Relaxed structures from a DFT study of Te on S's site in Ge4Se3S (P-1)

They can include metastable forms and reference structures, such as a clean host or a free molecule. Learned potentials proposed many of the starting structures, and made any amorphous part.

A periodic cell (Ge32S7Se24Te), relaxed in r2SCAN+rVV10:
64
Lattice="-11.7588 0.0165 -0.0215 3.5389 -2.9523 -10.8487 -3.7098 -11.5476 0.0072" pbc="T T T"
Ge -11.752 -13.42 -9.592
Ge -5.869 -13.437 -9.539
Ge -9.323 -10.567 -9.467
Ge -3.443 -10.577 -9.457
Ge -6.951 -7.662 -9.547
Ge -1.067 -7.66 -9.537
Ge -4.513 -4.804 -9.46
Ge 1.361 -4.806 -9.47
Se -7.026 -5.135 -9.274
Se -8.359 -13.816 -9.239
Se -2.483 -13.819 -9.235
Se -5.961 -10.913 -9.225
Se -0.081 -10.91 -9.244
Se -9.448 -8.038 -9.246
Se -3.565 -8.042 -9.223
Se -1.155 -5.135 -9.239
S -8.868 -10.917 -7.083
S -2.987 -10.925 -7.081
S -4.069 -5.155 -7.084
S -9.953 -5.139 -7.124
Se -7.617 -2.201 -7.096
Se -6.542 -7.996 -7.038
Se -0.662 -7.994 -7.024
Se -1.733 -2.229 -7.038
Ge -7.568 -4.737 -6.761
Ge -8.822 -13.33 -6.741
Ge -2.924 -13.336 -6.733
Ge -6.487 -10.534 -6.735
Ge -0.603 -10.538 -6.747
Ge -4.032 -7.556 -6.716
Ge -9.903 -7.543 -6.746
Ge -1.682 -4.767 -6.741
Ge -12.695 -12.468 -4.155
Ge -3.105 -1.168 -4.151
Ge -10.211 -9.702 -4.136
Ge -4.372 -9.747 -4.129
Ge -2.076 -6.95 -4.112
Ge -7.926 -6.92 -4.102
Ge 0.199 -4.019 -4.144
Ge -5.456 -3.938 -4.111
Te -8.865 -3.636 -3.899
Se -4.296 -12.284 -3.84
Se -10.173 -12.223 -3.835
S -7.84 -9.343 -3.781
S -1.999 -9.348 -3.76
Se -11.334 -6.51 -3.842
Se -5.419 -6.474 -3.834
S -3.063 -3.571 -3.775
Se -11.877 -3.574 -1.662
Se -9.439 -0.647 -1.656
Se -4.893 -9.359 -1.635
Se -10.772 -9.348 -1.641
Se -8.34 -6.524 -1.581
Se -2.501 -6.444 -1.618
Se -5.906 -3.588 -1.589
Se -3.548 -0.691 -1.647
Ge -13.295 -9.668 -1.395
Ge -7.404 -9.706 -1.402
Ge -2.631 -3.904 -1.384
Ge -10.861 -6.831 -1.324
Ge -4.986 -6.834 -1.319
Ge -6.039 -1.052 -1.319
Ge -0.178 -1.061 -1.331
Ge -8.382 -4.007 -1.195

A periodic cell (Ge72S17Se54Te), relaxed in r2SCAN+rVV10:
144
Lattice="7.2487 8.5952 -10.8559 7.1351 8.7137 10.8612 10.3895 -8.62 10.8881" pbc="T T T"
S 5.497 6.382 -7.092
Se 7.843 9.331 -7.049
Ge 7.889 6.771 -6.756
Ge 10.358 9.734 -6.735
Ge 7.542 4.614 -4.064
Ge 13.427 4.621 -4.09
Ge 10.034 7.609 -4.074
Se 10.064 5.058 -3.827
S 12.433 7.969 -3.767
Se 4.693 2.164 -1.624
Se 10.572 2.177 -1.612
Se 7.132 4.999 -1.551
Se 12.984 5.076 -1.6
Se 9.568 7.941 -1.563
Se 11.914 10.857 -1.613
Ge 2.168 1.838 -1.414
Ge 8.048 1.831 -1.401
Ge 13.92 1.841 -1.399
Ge 12.854 7.621 -1.392
Ge 11.774 13.399 -1.411
Ge 4.599 4.691 -1.322
Ge 10.478 4.707 -1.324
Ge 9.412 10.487 -1.325
Ge 7.069 7.531 -1.228
Ge 17.817 1.052 1.345
Ge 11.937 1.047 1.378
Ge 6.068 1.056 1.367
Ge 10.868 6.821 1.384
Ge 16.737 6.823 1.384
Ge 15.651 12.591 1.362
Ge 8.505 3.901 1.466
Ge 14.377 3.912 1.464
Ge 13.293 9.677 1.459
Se 3.562 0.688 1.635
Se 15.307 0.677 1.649
Se 13.142 12.217 1.639
Se 15.56 15.13 1.612
Se 9.428 0.675 1.657
Se 5.975 3.589 1.665
Se 11.85 3.583 1.672
Se 17.726 3.588 1.653
Se 8.359 6.444 1.664
Se 14.229 6.454 1.665
Se 10.768 9.357 1.668
Se 16.64 9.359 1.663
S 4.13 -2.214 3.81
S 10.01 -2.224 3.827
S 8.94 3.542 3.834
S 14.821 3.538 3.828
S 3.051 3.564 3.804
S 7.851 9.331 3.817
S 13.735 9.323 3.829
Se 6.466 0.706 3.871
Se 12.351 0.699 3.875
Se 5.382 6.487 3.864
Se 11.272 6.481 3.885
Se 17.14 6.478 3.886
Se 10.173 12.263 3.857
Se 16.054 12.258 3.868
Ge 6.514 -1.846 4.149
Ge 14.882 1.111 4.142
Ge 5.434 3.932 4.149
Ge 12.7 12.682 4.124
Ge 18.575 12.674 4.148
Ge 12.401 -1.855 4.15
Ge 8.994 1.116 4.15
Ge 11.325 3.927 4.164
Ge 17.207 3.92 4.15
Ge 7.904 6.909 4.155
Ge 13.797 6.899 4.16
Ge 19.664 6.895 4.161
Ge 10.238 9.712 4.153
Ge 16.121 9.707 4.154
Ge 7.572 4.768 6.746
Ge 12.373 10.522 6.748
Ge 12.035 -4.017 6.788
Ge 14.309 -1.084 6.763
Ge 8.641 -1.004 6.765
Ge 5.119 1.795 6.755
Ge 10.985 1.784 6.755
Ge 16.877 2.016 6.777
Ge 13.456 4.752 6.75
Ge 19.352 4.788 6.775
Ge 9.902 7.569 6.754
Ge 15.777 7.575 6.772
Ge 18.239 10.537 6.76
Se 8.7 -3.556 7.038
Te 16.996 -0.701 6.981
Se 7.64 2.218 7.031
Se 13.521 2.192 7.024
Se 12.427 7.973 7.033
Se 18.304 7.989 7.042
Se 14.543 -3.607 7.057
S 11.024 -0.635 7.103
Se 19.409 2.253 7.053
S 9.956 5.145 7.084
S 21.727 5.142 7.105
S 15.835 5.154 7.101
S 14.755 10.892 7.088
S 20.623 10.909 7.091
Se 10.547 2.236 9.248
Se 7.05 5.117 9.236
Se 12.93 5.101 9.241
Se 9.454 8.012 9.244
Se 9.197 -6.438 9.251
Se 11.597 -3.54 9.272
Se 8.131 -0.667 9.255
Se 13.968 -0.673 9.257
Se 16.415 2.266 9.27
Se 18.8 5.124 9.263
Se 15.342 8.002 9.264
Se 21.215 8.015 9.264
Ge 9.092 -3.904 9.543
Ge 11.447 -0.993 9.486
Ge 8.039 1.869 9.536
Ge 13.901 1.872 9.525
Ge 10.404 4.777 9.451
Ge 16.269 4.808 9.481
Ge 12.835 7.635 9.537
Ge 6.945 7.651 9.523
Ge 18.708 7.651 9.549
Ge 15.373 -1.787 12.25
Ge 14.276 3.997 12.236
Ge 20.153 3.981 12.241
Ge 13.005 -4.692 12.321
Ge 11.917 1.082 12.314
Ge 17.807 1.065 12.334
Ge 16.711 6.846 12.32
Ge 22.587 6.844 12.296
Ge 10.84 6.859 12.297
Se 12.864 -2.151 12.527
Se 15.279 0.748 12.525
Se 11.768 3.623 12.512
Se 17.646 3.607 12.523
Se 14.183 6.531 12.52
Se 20.059 6.518 12.518
S 12.361 0.724 14.683
Se 14.685 3.645 14.735
Ge 14.746 1.095 15.013
Ge 17.211 4.067 15.013
Ge 14.413 -1.032 17.633
Ge 16.861 1.922 17.625
Se 16.935 -0.623 17.904
S 19.243 2.286 17.964

A periodic cell (Ge32S7Se24Te), relaxed in HSE06:
64
Lattice="-11.7588 0.0165 -0.0215 3.5389 -2.9523 -10.8487 -3.7098 -11.5476 0.0072" pbc="T T T"
Ge -11.763 -13.416 -9.577
Ge -5.878 -13.433 -9.53
Ge -9.321 -10.558 -9.471
Ge -3.443 -10.572 -9.455
Ge -6.96 -7.661 -9.536
Ge -1.078 -7.661 -9.528
Ge -4.515 -4.8 -9.46
Ge 1.36 -4.797 -9.471
Se -7.028 -5.136 -9.258
Se -8.368 -13.815 -9.231
Se -2.494 -13.814 -9.224
Se -5.96 -10.91 -9.22
Se -0.08 -10.906 -9.239
Se -9.458 -8.032 -9.239
Se -3.577 -8.041 -9.223
Se -1.156 -5.136 -9.232
S -8.87 -10.922 -7.1
S -2.988 -10.932 -7.089
S -4.075 -5.158 -7.093
S -9.956 -5.141 -7.133
Se -7.614 -2.189 -7.089
Se -6.539 -7.98 -7.036
Se -0.66 -7.982 -7.028
Se -1.731 -2.217 -7.038
Ge -0.61 -10.531 -6.757
Ge -1.692 -4.761 -6.751
Ge -7.577 -4.731 -6.766
Ge -8.816 -13.326 -6.743
Ge -2.921 -13.335 -6.731
Ge -6.496 -10.525 -6.749
Ge -4.028 -7.553 -6.721
Ge -9.902 -7.54 -6.748
Ge -12.695 -12.484 -4.151
Ge -3.11 -1.171 -4.151
Ge -10.204 -9.712 -4.121
Ge -4.362 -9.748 -4.118
Ge -2.07 -6.953 -4.108
Ge -7.925 -6.925 -4.094
Ge 0.221 -4.028 -4.132
Ge -5.449 -3.949 -4.094
Te -8.861 -3.629 -3.921
Se -4.3 -12.291 -3.841
Se -10.174 -12.236 -3.833
S -7.839 -9.34 -3.769
S -1.995 -9.342 -3.75
Se -11.33 -6.524 -3.837
Se -5.418 -6.49 -3.834
S -3.063 -3.566 -3.763
Se -11.878 -3.58 -1.667
Se -3.536 -0.691 -1.657
Se -9.428 -0.645 -1.659
Se -4.894 -9.36 -1.642
Se -10.776 -9.344 -1.646
Se -8.338 -6.525 -1.581
Se -2.499 -6.45 -1.622
Se -5.905 -3.587 -1.59
Ge -13.296 -9.675 -1.397
Ge -7.405 -9.711 -1.4
Ge -2.631 -3.913 -1.384
Ge -10.856 -6.831 -1.328
Ge -4.984 -6.834 -1.328
Ge -6.026 -1.054 -1.329
Ge -0.166 -1.067 -1.347
Ge -8.387 -4.009 -1.226

A periodic cell (Ge32S7Se24Te), relaxed in DD-RSH-CAM:
64
Lattice="-11.7588 0.0165 -0.0215 3.5389 -2.9523 -10.8487 -3.7098 -11.5476 0.0072" pbc="T T T"
Ge -11.762 -13.408 -9.565
Ge -5.877 -13.427 -9.519
Ge -9.326 -10.561 -9.463
Ge -6.962 -7.654 -9.526
Ge -1.081 -7.654 -9.518
Ge -4.52 -4.802 -9.453
Ge 1.354 -4.8 -9.463
Ge -3.446 -10.575 -9.448
Se -7.026 -5.136 -9.257
Se -8.357 -13.825 -9.219
Se -2.483 -13.826 -9.213
Se -5.956 -10.91 -9.217
Se -0.078 -10.904 -9.234
Se -3.57 -8.053 -9.213
Se -9.45 -8.044 -9.23
Se -1.154 -5.135 -9.23
S -8.86 -10.921 -7.106
S -2.975 -10.93 -7.097
S -4.063 -5.159 -7.101
S -9.944 -5.14 -7.139
Se -7.613 -2.201 -7.094
Se -6.533 -7.992 -7.042
Se -0.654 -7.992 -7.034
Se -1.73 -2.23 -7.043
Ge -6.493 -10.529 -6.755
Ge -0.605 -10.532 -6.762
Ge -9.905 -7.53 -6.754
Ge -1.689 -4.766 -6.758
Ge -7.573 -4.736 -6.776
Ge -8.824 -13.317 -6.749
Ge -2.93 -13.325 -6.739
Ge -4.031 -7.546 -6.728
Ge -12.687 -12.482 -4.146
Ge -10.207 -9.706 -4.116
Ge -4.364 -9.744 -4.11
Ge -2.068 -6.96 -4.101
Ge -7.921 -6.934 -4.087
Ge 0.21 -4.029 -4.126
Ge -5.451 -3.945 -4.087
Ge -3.104 -1.179 -4.145
Te -8.868 -3.639 -3.93
Se -4.302 -12.28 -3.834
Se -10.174 -12.22 -3.826
S -7.851 -9.34 -3.761
Se -11.338 -6.514 -3.831
Se -5.423 -6.478 -3.827
S -3.074 -3.565 -3.757
S -2.005 -9.341 -3.742
Se -11.883 -3.581 -1.67
Se -3.546 -0.681 -1.668
Se -9.438 -0.633 -1.669
Se -4.897 -9.361 -1.643
Se -10.778 -9.343 -1.649
Se -8.344 -6.517 -1.589
Se -2.507 -6.438 -1.632
Se -5.906 -3.587 -1.592
Ge -13.291 -9.671 -1.402
Ge -7.401 -9.709 -1.408
Ge -2.629 -3.91 -1.392
Ge -0.167 -1.074 -1.356
Ge -10.853 -6.838 -1.339
Ge -4.981 -6.841 -1.339
Ge -6.026 -1.06 -1.338
Ge -8.38 -4.011 -1.231
